Relaxed structures from a DFT study of Sn on In's site at the P core of the 30° Shockley partial in InP (F-43m)

They can include metastable forms and reference structures, such as a clean host or a free molecule. Learned potentials proposed many of the starting structures, and made any amorphous part.

The defect in the dipole's cell (In287P288Sn, charge +1), relaxed in r2SCAN:
576
Lattice="22.3452 -20.4671 0.9988 21.172 20.4671 -0.9253 0 0 16.707" pbc="T T T"
P 13.007 9.791 -0.401
In 27.551 7.216 -0.257
P 27.513 9.774 -0.259
In 15.436 10.634 -0.271
In 29.907 10.638 -0.344
P 17.9 6.396 -0.221
P 25.143 6.373 -0.196
In 20.322 7.233 -0.189
P 20.286 9.786 -0.205
In 22.701 10.63 -0.203
P 15.467 13.193 -0.247
P 22.699 13.187 -0.164
In 17.891 14.044 -0.171
In 25.104 14.035 -0.202
In 25.223 3.817 -0.134
In 17.994 3.85 -0.146
P 17.965 16.601 -0.078
P 25.131 16.592 -0.12
In 20.387 17.47 -0.058
In 22.945 0.414 0.027
In 15.896 0.469 0.027
P 13.532 -0.459 0.135
P 18.3 -3.835 0.21
In 27.999 -2.98 0.237
In 13.544 -3.06 0.282
P 30.53 -7.228 0.395
P 32.976 -3.741 0.37
In 11.177 -6.585 0.479
In 32.949 -6.319 0.486
P 11.224 -4.059 0.483
P 8.736 -7.283 0.616
In 6.344 -3.007 0.734
In 35.416 -2.926 0.85
P 6.412 -0.439 0.856
In 4.067 0.469 0.985
P 42.965 -0.439 1.099
In 40.568 0.425 1.166
P 4.41 3.004 1.244
P 35.62 -0.395 1.279
In 6.852 3.844 1.309
P 6.922 6.395 1.422
In 35.926 3.884 1.517
P 9.986 -0.636 1.6
P 35.969 6.436 1.557
In 9.359 7.208 1.623
P 11.9 2.932 1.739
P 33.521 3.126 1.688
In 31.146 7.283 1.7
P 31.13 9.832 1.727
In 11.796 10.677 1.669
P 14.248 6.392 1.773
P 28.762 6.385 1.826
P 16.656 9.791 1.828
In 26.313 10.625 1.836
In 14.313 3.842 1.866
In 28.828 3.823 1.888
P 21.527 6.378 1.906
In 16.677 7.237 1.859
In 23.94 7.224 1.894
P 23.905 9.78 1.882
In 19.078 10.637 1.883
P 19.093 13.194 1.92
P 26.306 13.184 1.872
In 21.507 14.046 1.934
P 31.263 -0.455 1.979
P 19.189 2.978 1.963
P 26.428 2.968 1.959
In 21.606 3.824 1.973
P 21.567 16.604 2.026
In 23.976 17.469 1.996
P 24.175 -0.442 2.113
In 19.347 0.429 2.134
In 26.578 0.414 2.073
P 16.934 -0.426 2.185
In 12.237 0.43 2.162
P 19.53 -17.482 2.297
In 21.935 -16.618 2.25
P 22.005 -14.06 2.336
In 24.418 -13.208 2.343
In 21.997 -6.393 2.342
P 21.93 -3.837 2.267
In 17.107 -2.981 2.298
In 24.345 -2.993 2.273
In 33.508 0.659 2.332
In 17.199 -13.194 2.397
P 24.444 -10.65 2.374
P 17.202 -10.638 2.427
In 19.61 -9.795 2.377
In 26.864 -9.804 2.42
P 19.584 -7.238 2.36
P 26.857 -7.247 2.388
In 14.75 -6.404 2.444
P 14.705 -3.835 2.405
P 29.233 -3.839 2.359
In 31.654 -2.951 2.395
In 29.279 -6.395 2.463
In 9.963 -3.11 2.468
P 31.73 -10.686 2.564
In 12.374 -9.825 2.563
P 12.356 -7.269 2.606
P 34.164 -7.217 2.602
In 7.532 -6.437 2.713
In 36.599 -6.396 2.83
P 7.561 -3.88 2.77
In 7.819 0.447 2.796
P 36.659 -3.838 2.92
In 39.105 -3.007 3.017
P 2.984 -0.438 3.093
P 39.372 -0.458 3.236
In 0.59 0.436 3.157
In 36.98 0.374 3.349
P 8.139 2.939 3.377
P 37.099 2.958 3.57
P 10.587 6.316 3.736
In 34.773 7.266 3.662
In 10.589 3.738 3.765
In 32.38 3.984 3.804
P 32.344 6.514 3.793
In 13.003 7.224 3.844
P 13.007 9.792 3.777
In 29.924 10.654 3.828
In 27.557 7.234 3.915
P 27.523 9.791 3.916
In 15.433 10.643 3.906
P 15.456 13.204 3.931
P 15.531 2.976 3.983
P 30.036 2.966 3.963
In 17.962 3.825 4.035
In 25.221 3.821 4.039
P 17.891 6.379 3.957
P 25.152 6.378 3.979
In 20.313 7.226 3.99
P 20.288 9.783 3.971
In 22.703 10.634 3.974
P 22.715 13.194 4.011
In 17.881 14.045 4.011
In 25.123 14.05 3.975
In 30.123 0.386 4.107
P 22.817 2.97 4.068
P 17.945 16.601 4.112
P 25.191 16.614 4.056
In 20.364 17.466 4.123
P 27.731 -0.453 4.2
P 20.575 -0.437 4.209
In 15.663 0.434 4.244
In 22.974 0.419 4.191
P 23.133 -17.473 4.335
In 25.55 -16.609 4.341
In 20.721 -2.989 4.348
In 18.316 -16.628 4.395
P 25.629 -14.054 4.434
In 20.795 -13.209 4.43
P 23.208 -7.242 4.438
In 18.378 -6.395 4.449
P 18.315 -3.838 4.381
P 25.564 -3.847 4.381
In 27.985 -2.995 4.422
P 13.222 -0.433 4.373
P 18.388 -14.064 4.473
In 28.05 -13.204 4.503
P 20.812 -10.648 4.463
P 28.092 -10.644 4.519
In 15.999 -9.798 4.524
In 23.226 -9.8 4.458
P 15.972 -7.241 4.516
In 25.628 -6.402 4.465
P 32.991 -3.729 4.544
In 13.472 -2.988 4.478
P 13.601 -10.656 4.619
In 30.519 -9.794 4.633
P 30.535 -7.223 4.57
In 11.111 -6.364 4.666
In 32.954 -6.311 4.662
P 11.056 -3.766 4.68
P 8.73 -7.257 4.792
In 6.431 -2.998 4.902
In 35.458 -2.968 5.021
P 6.745 -0.438 4.987
In 4.293 0.43 5.131
In 33.595 0.652 5.131
P 42.886 -0.442 5.286
In 40.494 0.429 5.369
P 4.446 2.984 5.411
P 35.842 -0.471 5.482
In 6.878 3.823 5.465
P 6.934 6.383 5.586
In 35.953 3.893 5.675
P 35.978 6.443 5.738
In 9.361 7.214 5.792
In 11.796 10.68 5.844
P 11.844 2.89 5.935
P 33.565 3.103 5.861
In 31.139 7.294 5.899
P 31.126 9.839 5.909
In 14.276 3.806 6.043
In 28.816 3.828 6.03
P 14.232 6.366 5.952
P 28.756 6.389 5.998
In 16.662 7.224 6.031
P 16.65 9.781 6
In 26.31 10.617 6.013
P 19.192 2.977 6.134
P 26.418 2.968 6.132
In 21.607 3.823 6.148
P 21.528 6.377 6.081
In 23.941 7.22 6.067
P 23.902 9.776 6.058
In 19.073 10.63 6.057
P 19.094 13.187 6.092
P 26.296 13.173 6.055
In 21.508 14.045 6.104
P 31.471 -0.383 6.182
P 21.573 16.603 6.19
In 23.98 17.478 6.152
P 16.964 -0.435 6.287
P 24.144 -0.446 6.304
In 19.363 0.428 6.273
In 26.537 0.414 6.273
In 21.921 -16.615 6.428
P 19.514 -17.479 6.474
P 22 -14.057 6.512
In 24.413 -13.198 6.519
P 24.447 -10.641 6.549
P 19.58 -7.235 6.543
In 21.993 -6.394 6.522
P 14.707 -3.853 6.536
P 21.923 -3.838 6.451
P 29.261 -3.817 6.532
In 17.101 -2.988 6.457
In 24.338 -2.996 6.455
In 17.205 -13.188 6.573
P 17.201 -10.631 6.61
In 19.61 -9.792 6.557
In 26.869 -9.795 6.599
P 26.867 -7.236 6.564
In 14.755 -6.413 6.604
In 29.292 -6.379 6.64
In 31.683 -2.907 6.571
In 12.098 0.408 6.576
P 31.73 -10.683 6.74
In 12.373 -9.83 6.698
P 12.358 -7.278 6.692
P 34.162 -7.216 6.78
In 7.523 -6.455 6.901
In 9.92 -3.103 6.909
In 36.596 -6.398 7.02
P 7.525 -3.905 6.992
P 36.647 -3.843 7.128
In 39.086 -2.991 7.206
P 3.006 -0.427 7.182
In 7.679 0.45 7.223
In 0.608 0.438 7.274
P 39.313 -0.44 7.459
In 36.92 0.453 7.604
P 8.088 2.967 7.58
P 9.928 -0.629 7.741
P 37.1 3.008 7.759
In 34.761 7.276 7.837
In 10.551 3.755 7.94
P 10.576 6.328 7.914
In 32.366 3.9 7.952
P 32.352 6.455 7.958
In 12.998 7.225 8.015
P 13.007 9.794 7.953
In 29.906 10.636 8.009
P 15.557 2.98 8.15
P 29.999 2.999 8.128
P 17.896 6.391 8.131
In 27.55 7.214 8.096
P 20.285 9.783 8.148
P 27.511 9.772 8.094
In 15.436 10.636 8.082
P 15.467 13.195 8.107
In 30.179 0.451 8.211
P 22.812 2.966 8.248
In 17.973 3.842 8.202
In 25.221 3.816 8.22
P 25.142 6.371 8.158
In 20.318 7.229 8.164
In 22.698 10.628 8.15
P 22.697 13.184 8.189
In 17.891 14.045 8.182
In 25.101 14.032 8.151
P 25.126 16.589 8.235
P 27.784 -0.437 8.344
P 17.965 16.601 8.276
In 20.386 17.471 8.295
P 20.529 -0.433 8.398
In 15.858 0.449 8.393
In 22.939 0.413 8.38
P 23.138 -17.474 8.5
In 25.557 -16.611 8.498
In 20.703 -2.985 8.526
P 13.52 -0.478 8.513
In 18.329 -16.618 8.58
P 25.632 -14.056 8.6
In 20.798 -13.205 8.609
P 20.818 -10.646 8.639
In 23.231 -9.797 8.636
P 23.216 -7.24 8.613
In 18.363 -6.391 8.629
In 25.635 -6.394 8.639
P 18.292 -3.832 8.561
P 25.577 -3.838 8.554
In 13.542 -3.038 8.647
In 27.999 -2.981 8.59
P 18.392 -14.057 8.651
In 28.057 -13.218 8.669
P 28.092 -10.655 8.694
In 15.983 -9.795 8.704
P 15.953 -7.233 8.7
P 30.531 -7.23 8.75
P 32.976 -3.741 8.724
P 13.574 -10.631 8.794
In 30.518 -9.801 8.811
In 11.172 -6.577 8.831
In 32.95 -6.32 8.841
P 11.223 -4.058 8.837
P 8.733 -7.286 8.969
In 6.339 -3.009 9.084
In 35.417 -2.926 9.203
P 6.388 -0.444 9.215
In 4.053 0.471 9.341
P 42.964 -0.439 9.451
In 40.568 0.426 9.519
P 35.621 -0.395 9.633
P 4.403 3.004 9.599
In 6.848 3.839 9.653
P 6.92 6.391 9.778
In 35.926 3.884 9.87
P 35.969 6.436 9.909
P 9.962 -0.644 9.984
P 33.521 3.126 10.042
In 9.357 7.205 9.978
In 11.796 10.675 10.023
P 11.895 2.93 10.076
P 14.246 6.388 10.122
In 31.146 7.281 10.053
P 31.129 9.83 10.08
In 14.307 3.837 10.2
In 28.828 3.822 10.241
P 28.762 6.383 10.179
In 16.674 7.234 10.208
In 23.938 7.221 10.247
P 16.654 9.789 10.181
P 23.902 9.777 10.236
In 19.076 10.635 10.235
In 26.31 10.621 10.189
P 26.301 13.179 10.225
P 31.264 -0.455 10.332
P 19.184 2.975 10.31
P 26.428 2.967 10.311
In 21.601 3.822 10.325
P 21.524 6.376 10.26
P 19.091 13.192 10.274
In 21.505 14.045 10.287
In 23.972 17.467 10.349
In 26.578 0.413 10.426
P 21.564 16.602 10.381
P 16.937 -0.43 10.545
P 24.175 -0.443 10.464
In 12.213 0.424 10.494
In 19.347 0.428 10.493
In 21.934 -16.618 10.603
P 21.929 -3.838 10.617
In 24.345 -2.994 10.625
P 19.53 -17.482 10.65
P 22.005 -14.06 10.688
In 17.199 -13.194 10.749
In 24.418 -13.208 10.694
P 24.444 -10.65 10.726
In 19.61 -9.796 10.729
P 19.584 -7.238 10.711
P 26.856 -7.247 10.74
In 21.997 -6.394 10.694
P 29.233 -3.84 10.712
In 17.106 -2.985 10.656
In 31.653 -2.951 10.749
In 33.509 0.659 10.685
P 17.201 -10.638 10.778
In 26.864 -9.804 10.772
In 14.75 -6.407 10.802
In 29.279 -6.395 10.817
P 14.705 -3.84 10.765
In 9.951 -3.115 10.813
P 31.729 -10.689 10.923
In 12.374 -9.83 10.915
P 12.357 -7.277 10.952
P 34.164 -7.219 10.957
In 7.527 -6.443 11.064
P 7.553 -3.889 11.123
In 7.81 0.427 11.146
In 36.598 -6.397 11.183
P 36.659 -3.839 11.274
In 39.105 -3.007 11.371
P 2.973 -0.439 11.449
In 0.583 0.437 11.513
P 39.372 -0.459 11.59
In 36.98 0.373 11.702
P 8.12 2.924 11.731
P 37.099 2.958 11.923
In 34.774 7.263 12.015
In 10.562 3.722 12.077
P 10.587 6.3 12.099
P 32.344 6.513 12.146
P 13.005 9.784 12.132
In 32.38 3.983 12.158
In 13.003 7.215 12.192
In 29.923 10.648 12.181
P 15.53 2.974 12.328
P 30.036 2.965 12.317
P 17.888 6.376 12.309
P 25.151 6.377 12.332
In 20.312 7.224 12.343
In 27.557 7.232 12.269
P 20.286 9.781 12.325
P 27.522 9.789 12.269
In 15.431 10.639 12.259
In 22.701 10.632 12.327
P 15.454 13.2 12.285
In 25.121 14.048 12.327
P 22.816 2.969 12.419
In 17.968 3.823 12.385
In 25.221 3.821 12.392
P 22.713 13.192 12.365
In 17.88 14.043 12.364
P 25.187 16.612 12.41
In 22.981 0.419 12.544
In 30.124 0.385 12.46
P 17.943 16.599 12.466
In 20.362 17.465 12.478
P 27.732 -0.453 12.552
P 20.584 -0.439 12.562
In 15.69 0.442 12.606
P 23.13 -17.473 12.69
In 18.316 -16.629 12.748
In 25.546 -16.608 12.694
P 18.322 -3.843 12.733
P 25.564 -3.847 12.733
In 20.727 -2.992 12.701
P 13.208 -0.445 12.748
P 18.388 -14.065 12.825
P 25.626 -14.053 12.788
In 20.794 -13.209 12.782
P 20.812 -10.649 12.816
In 23.226 -9.801 12.811
P 23.208 -7.243 12.79
In 18.381 -6.4 12.803
In 25.628 -6.402 12.818
In 13.472 -3.026 12.843
In 27.985 -2.995 12.775
In 28.047 -13.203 12.854
P 28.09 -10.644 12.873
In 16.001 -9.804 12.878
P 15.976 -7.248 12.87
P 30.534 -7.224 12.925
P 32.99 -3.73 12.898
P 13.602 -10.659 12.971
In 30.518 -9.795 12.988
In 11.112 -6.388 13.013
In 32.953 -6.312 13.016
P 11.057 -3.789 13.017
P 8.727 -7.262 13.144
In 6.426 -3.002 13.251
P 6.735 -0.441 13.34
In 35.457 -2.969 13.374
In 4.284 0.43 13.483
In 33.595 0.652 13.484
P 42.883 -0.443 13.643
In 40.492 0.429 13.724
P 35.842 -0.472 13.836
P 4.443 2.983 13.766
In 6.872 3.831 13.813
P 6.929 6.387 13.939
In 35.953 3.892 14.029
P 35.977 6.442 14.092
In 9.358 7.21 14.148
P 33.565 3.103 14.215
In 11.795 10.677 14.198
P 11.86 2.867 14.315
P 14.226 6.356 14.308
In 31.139 7.293 14.252
P 31.126 9.838 14.263
In 14.321 3.8 14.407
In 28.816 3.828 14.383
P 21.529 6.377 14.435
P 28.756 6.389 14.352
In 16.662 7.219 14.385
In 23.942 7.221 14.42
P 16.647 9.776 14.354
P 23.903 9.777 14.412
In 19.072 10.627 14.41
In 26.311 10.618 14.366
P 19.093 13.185 14.445
P 26.297 13.175 14.408
P 31.471 -0.383 14.535
P 19.196 2.977 14.486
P 26.418 2.968 14.485
In 21.612 3.824 14.5
In 21.507 14.043 14.458
P 21.572 16.602 14.544
In 23.979 17.477 14.506
P 16.98 -0.442 14.638
In 19.381 0.429 14.625
In 26.541 0.414 14.627
P 24.148 -0.447 14.658
P 19.512 -17.48 14.828
In 21.92 -16.615 14.782
P 21.927 -3.84 14.805
In 17.118 -2.997 14.811
In 24.342 -2.996 14.808
P 21.999 -14.057 14.866
In 17.206 -13.191 14.927
In 24.41 -13.197 14.874
P 24.445 -10.641 14.903
In 19.611 -9.795 14.91
P 19.583 -7.238 14.897
P 26.866 -7.235 14.917
In 21.996 -6.396 14.876
P 14.722 -3.865 14.892
P 29.26 -3.816 14.886
In 31.683 -2.907 14.925
Sn 12.103 0.391 14.93
P 17.203 -10.635 14.964
In 26.866 -9.794 14.952
P 12.36 -7.283 15.046
In 14.761 -6.429 14.959
In 29.291 -6.378 14.993
P 31.73 -10.687 15.094
In 12.375 -9.836 15.053
P 34.161 -7.219 15.133
In 9.933 -3.152 15.239
In 7.524 -6.457 15.254
P 7.526 -3.902 15.343
In 36.595 -6.4 15.373
P 36.646 -3.844 15.481
P 3.007 -0.428 15.539
In 39.084 -2.992 15.56
In 0.608 0.437 15.63
In 7.665 0.478 15.558
P 39.312 -0.441 15.814
P 8.092 2.98 15.931
In 36.919 0.453 15.958
P 9.927 -0.648 16.065
P 37.1 3.008 16.114
In 34.761 7.276 16.192
In 10.552 3.748 16.334
In 32.366 3.9 16.305
P 10.58 6.318 16.264
P 32.352 6.456 16.313
In 13 7.223 16.375
P 15.573 2.991 16.519
P 29.999 2.999 16.482
In 30.179 0.451 16.565
P 22.814 2.967 16.601
P 27.784 -0.436 16.699
P 20.536 -0.433 16.752
P 23.138 -17.474 16.855
In 18.329 -16.619 16.935
In 25.556 -16.611 16.853
P 25.578 -3.838 16.909
In 20.71 -2.986 16.88
P 18.392 -14.058 17.006
P 25.63 -14.056 16.954
In 20.798 -13.205 16.964
In 28.054 -13.215 17.024
P 28.091 -10.653 17.047
P 20.818 -10.646 16.994
In 23.231 -9.797 16.991
P 23.216 -7.24 16.968
In 18.367 -6.395 16.983
In 25.635 -6.394 16.994
In 15.985 -9.8 17.058
P 15.957 -7.239 17.056
P 13.575 -10.631 17.151
In 30.516 -9.799 17.162
